With rev-vdW-DF2, we obtain for SiH4 adsorbed on Rh(111) precovered with 7.0 Cl per nm² (1.01 nm² cell) (remark: this method missed its lab check on clean surfaces; an adsorbed state may be short-lived; it may split as it lands) an E_ads (negative if bound) of -1.11 eV.
With r²SCAN, we obtain for silver(111) surface (Fm3̄m, No. 225) (16.6 Å slab, relaxed in the 1×1 cell, cut between atomic planes 2.37 Å apart, for the Ag atom 2.36 Å below the outermost atom) a vertical shift from the bulk lattice site (positive towards the vacuum) of -0.01 angstrom, a magnitude of the lateral shift from the unrelaxed bulk position of 0.00 angstrom, a partial charge from Bader analysis of 0.02 e and a shortest Ag-Ag interatomic distance of 2.893 angstrom.
With unimolecular rate theory on PBE0-D3(BJ), we obtain for gaseous CH3NC(CH3)NCH2 (10 Pa in 100 Pa of N2) (remark: the same calculation in ωB97M-V missed its lab check on main-group rates; faster routes may be missing) an upper bound on the total one-step unimolecular decomposition rate constant, as log10(k/s⁻¹), at 100 °C of -23.6, an upper bound on the total one-step unimolecular decomposition rate constant, as log10(k/s⁻¹), at 200 °C of -14.5, an upper bound on the total one-step unimolecular decomposition rate constant, as log10(k/s⁻¹), at 300 °C of -8.5, an upper bound on the total one-step unimolecular decomposition rate constant, as log10(k/s⁻¹), at 400 °C of -4.4 and a lower bound on decomposition temperature T_dec, defined by a total one-step unimolecular rate of 0.01 s⁻¹ of 475 °C.
Calculations on the reaction O-H* + RuCp2 → O-Ru(C5H5)* + CpH (first ligand exchange) on monoclinic HfO₂(1̄11) ALD starting surface with 2.3 terminal hydroxyls and 2.3 bridging hydroxyls (OH) per nm² (1.31 nm² cell) with r2SCAN+rVV10 (remark: the reference surface relaxed to a lower form) yield a product-state bond length of the newly formed Ru–O bond of 1.91 angstrom.
With r²SCAN, we obtain for off-center substitutional O at the Si site in tungsten disilicide (I4/mmm, No. 139) a ΔV_rel, 225-site supercell of 0.1 Å^3, a shortest defect–Si distance of 1.73 angstrom, an O defect-atom offset from the site center, Δr of 0.89 angstrom and a QTAIM charge of the O defect atom of -1.43 e.
With one-shot HSE06 on r2SCAN+rVV10 orbitals and geometries, we obtain for an unsupported 5-cation-layer (111) slab cleaved from ferroelectric o-Hf₀.₅Zr₀.₅O₂ (Pca21) (polar axis c, Hf and Zr in alternate planes, with 5 H2O taken up on each face per 45 Å² cell) (remark: not checked against measurements; some molecules are loosely bound and turn easily; sensitive to the arrangement of H; the k-mesh can miss a band edge) an electron affinity of the P+ face measured from the bulk E_C of -0.43 eV and an electron affinity from the bulk CBM at the negative polar surface of 2.18 eV.
With ωB97M-V//ωB97X-D3(BJ), we obtain for gaseous ZrBr2 (name: zirconium dibromide) (remark: not a one-electron transition, so may not be a spectrum's first strong band) a proportion of Zr 4d character in the vertically ionised molecular orbital of 92 %, a fraction of the vertically ionized orbital outside the occupied free-atom shells of 6 % and a root-mean-square radius of the orbital emptied on vertical ionisation of 1.3 angstrom.
With HSE06 on r2SCAN geometries, we obtain for an O atom (bonded to 2 Ga and 2 Zn; 3.01 Å from the defect) at an O vacancy holding one H (charge -1; as H on metal; the missing O was bonded to 1 In and 2 Zn; nearest metals Zn at 1.8 Å, In at 2.1 Å, Zn at 2.8 Å, Zn at 2.8 Å and Zn at 3.0 Å) in amorphous 1:3:6 indium-gallium-zinc oxide (remark: such values missed their lab check; a learned potential made the glass; it may ionize in a larger cell; metals trap two of the electrons, and in HSE06 such forms are almost never as stable as charge +1) a NQCC C_Q for ¹⁷O of 2.04 MHz.
With B2GP-PLYP-D3(BJ)//ωB97X-D3(BJ), we obtain for the gas-phase dissociative ionization e⁻ + SbCl3(OH2) → SbCl3 + H2O⁺ + 2 e⁻ (remark: not checked against measurements) a thermodynamic threshold (T = 0 K) of 12.77 eV.
With ωB97M-V//ωB97X-D3(BJ), we obtain for the gas-phase dissociation GeCl4(NHMe2)⁺ (in loosely held pieces) → GeCl4⁺ + HNMe2 (remark: not checked against measurements) a dissociation energy D_0 of 3.52 eV.
With r2SCAN+rVV10, we obtain for Mg,Mo-codoped polar orthorhombic ZrO₂ (Pca2₁) with 3.12% Mg and 3.12% Mo on the cation sites (stress-free, one quasi-random Zr30MgMoO64 cell, single domain, axis 1 the long one and 3 along the polarization as counted from fluorite) a clamped-ion piezoelectric stress constant e33 of 0.65 C/m², an internal-strain contribution to the piezoelectric constant e33 of -2.55 C/m² and a clamped-ion elastic constant C33 of 424 GPa.
With r²SCAN, we obtain for silver incorporated on the silicon sublattice (Ag_Si) in 4H-silicon carbide (P6₃mc, No. 186) (on the hexagonal site of Si, net spin 2 μB at charge -1 and 1 μB at charge -2) (remark: the spin is unsure; from an extrapolated curve; such barriers missed their lab check, and real ones can be far lower) an electron capture barrier E_b (classical, CCD, initial charge state q = -1) of 0.45 eV.
With r²SCAN, we obtain for a Zn atom (bonded to 5 O; 3.45 Å from the defect) at an O vacancy holding one H (charge -1; as H on metal; the missing O was bonded to 2 In and 1 Ga; nearest metals Ga at 1.7 Å, In at 2.1 Å, Zn at 2.7 Å, In at 3.4 Å and Zn at 3.5 Å) in amorphous 4:2:3 indium-gallium-zinc oxide (remark: such values missed their lab check; a learned potential made the glass; it may ionize in a larger cell; metals trap two of the electrons, and in HSE06 such forms are almost never as stable as charge +1; includes a lasting rearrangement of the glass; the sign means little, as η is near 1) a nuclear quadrupole coupling constant C_Q of ⁶⁷Zn of 17.5 MHz and a quadrupolar asymmetry of 0.99.
With transition-state theory on r2SCAN+rVV10, we obtain for the reaction O-H* + SiH2(NEt2)2 → O-SiH(NEt2)2* + H2 (first ligand exchange) on (101) surface of α-cristobalite SiO₂ with 4.9 Q³ silanols per nm² (1.63 nm² cell) (remark: this method missed its lab check on barriers) a log_10 k(100 °C) for barrier crossing by the adsorbed reactant (k in s⁻¹) of -5.6, a log_10 k(200 °C) for barrier crossing by the adsorbed reactant (k in s⁻¹) of -1.9, a log_10 k(300 °C) for barrier crossing by the adsorbed reactant (k in s⁻¹) of 0.5 and a log_10 k(400 °C) for barrier crossing by the adsorbed reactant (k in s⁻¹) of 2.2.
With r2SCAN+rVV10//rev-vdW-DF2, we obtain for CH₃C(C)O(ads) → CH₂C(C)O(ads) + H(ads) on the Mo(321) surface (remark: the same calculation in rev-vdW-DF2 missed its lab check) a forward activation barrier from the adsorbed reactant of 0.61 eV.
Calculations on RuOF* on B-precovered Ru(0001), 23.6 B nm⁻² (1.02 nm² cell) with rev-vdW-DF2 (remark: this method missed its lab check on clean surfaces; a pose with a barely broken bond is lower; an adsorbed state may be short-lived; the layer has a lower arrangement that the search missed; the search may have missed a lower arrangement of the layer) yield an E_ads (negative if bound) of -6.67 eV and an adsorption energy penalty vs. the clean surface (positive = weaker binding) of -1.70 eV.